crystal	symmetry	case	method	remark	result
B1 Ga3 P4	P-4m2, No. 115	-	r²SCAN	-	volume per atom 17.9 Å³/atom
PTeS2	P1	-	GW (G₀W₀@PBEsol)	-	calculated Eg 1.68 eV
O1 Rb2 Se2 Zn2	C2/m, No. 12	+2% uniaxial deformation along [100]	PBEsol	without LO-TO splitting	highest Γ-point phonon frequency 611 cm^-1
As1 Au1 Pb1	R3m, No. 160	-	r²SCAN	-	volume per atom 32.1 Å³/atom
KGaPH	P3m1	-	PBEsol	doubtful: two programs disagree under PBEsol	hole effective mass mh* harmonically averaged over directions 0.893 m₀
dhcp palladium	-	-1.6% uniaxial deformation along [11-20]	r²SCAN	-	N(E) within ~0.2 eV of EF 2.039 states/eV per atom; average Fermi velocity 2.469 10⁵ m/s; strain energy 1.221 meV/atom; applied uniaxial stress (σ > 0 for tension) -2.002 GPa
Nb6 Ti1 V1	P4/mmm, No. 123	-	PBEsol	-	volume per atom 16.8 Å³/atom
Fe1 La3 Sb1	P4mm, No. 99	-	LDA	-	heat of formation -0.57 eV per atom
Nb3 Pt2 V3	R32, No. 155	-	r²SCAN	-	heat of formation -0.43 eV per atom
D022 NbPd3	I4/mmm, No. 139	sheared by +5.4% between the [110] and [001] axes	HSE06	-	calculated Eg 0.00 eV
NbVN2	Pmc21	-	PBEsol	-	bulk modulus B0 339 GPa
Al1 Ca3 O1	Pm-3m, No. 221	-	r²SCAN	without LO-TO splitting	highest Γ-point phonon frequency 288 cm^-1
Ag1 Si1 Y1	P63mc, No. 186	-	HSE06	doubtful: it includes the strain energy of another functional's geometry	heat of formation -0.62 eV per atom
Ag1 Cd2 Ga1 S3 Se1	Cm, No. 8	-	r²SCAN	-	hole effective mass mh* harmonically averaged over directions 0.462 m₀; maximum phonon frequency at Γ (simulation cell) 335.7 cm^-1; alloy formation enthalpy from the I-42m parent compounds AgCd2GaS4 and AgCd2GaSe4 3.068 meV/atom
Ba1 O3 Sr2	Cmcm, No. 63	-	mBEEF	-	heat of formation -2.84 eV per atom
C2INO	P-1	-	HSE06+D3	without LO-TO splitting	highest Γ-point phonon frequency 2369 cm^-1